PBEsol ΔSCF on r2SCAN geometries gives the complex formed by a Zn-for-Ga substitution and a H interstitial defect (Zn_Ga–H_i) in zincblende GaAs (F-43m) (charge 0, atom: As with 1 H at 1.52 Å and 3 Ga at 2.46 Å, 1.5 Å from the defect) (remark: such values missed their lab check; one k-point can split like atoms by about 0.3 eV) an As 3d binding energy shift with respect to the pristine bulk of 0.47 eV.
HSE06 ΔSCF on r2SCAN geometries predicts that Si on Al's site next to a vacancy of Al in zinc-blende AlAs (F-43m) (charge -2, atom: As with 1 Si at 2.33 Å and 2 Al at 2.46 Å, 2.3 Å from the defect) (remark: such values missed their lab check; one k-point can split like atoms by about 0.3 eV) has an As 3d binding energy shift with respect to the pristine bulk of -0.88 eV.